| Formula | Space group | Case | Functional | Remark | Energy relative to the Pmn21 order [meV/atom] |
|---|---|---|---|---|---|
| Ga3PAs2 | Imm2 | - | r2SCAN+D3(BJ) | doubtful: it includes the strain energy of another functional's geometry | -1.020 |
| MgZn3O4 | Pmc21 | Pmc21 order with 42% unlike pairs | RPBE | doubtful: it includes the strain energy of another functional's geometry | -1.947 |
| Cu3PS4 | Pm | - | DFT (PBE) | doubtful: it includes the strain energy of another functional's geometry | 99.35 |
| ordered Mg0.5Zn0.5O | Cm, No. 8 | Cm chemical order, 54% hetero-pairs | PBE+U | doubtful: it includes the strain energy of another functional's geometry | -0.512 |
| ordered Mg0.25Zn0.75S | Pm, No. 6 | Pm chemical order, 42% hetero-pairs | SevenNet-l3i5+D3(BJ) (machine-learned potential) | - | 2.078 |
| Zn3MoN4 | Pm | - | DFT (PBEsol) | - | 157.2 |
| ordered SnS0.5Se0.5 | P21/m, No. 11 | - | DFT (r2SCAN) | doubtful: it includes the strain energy of another functional's geometry | -0.009 |
| ordered GeS0.5Se0.5 | Pmc21, No. 26 | - | PET-MAD-S 1.6 (machine-learned potential) | doubtful: it includes the strain energy of another functional's geometry | 0.420 |
| ordered In0.5Ga0.5As | Pmm2, No. 25 | - | hybrid DFT (HSE06) | doubtful: it includes the strain energy of another functional's geometry | 5.819 |
| Al3P2As | Imm2, No. 44 | - | PET-OMat-S+D3(BJ) (machine-learned potential) | - | -1.654 |
| ordered In0.5Ga0.5P | Aem2, No. 39 | - | DFT (PBE) | - | -3.444 |
| ordered Hf0.5Ti0.5O2 | Pmma, No. 51 | Pmma chemical order, 100% hetero-pairs | PET-OMAD-S (machine-learned potential) | - | 6.642 |